Computed values

According to HSE06 on r2SCAN+rVV10 geometries, rock salt-type AlN:Er (4.17% of cations) (no applied stress, one SQS realization with cell contents Al₄₆Er₂N₄₈) (remark: the same calculation in r2SCAN+rVV10 missed its lab check) has an energy relative to the wurtzite phase of 321.6 meV per formula unit.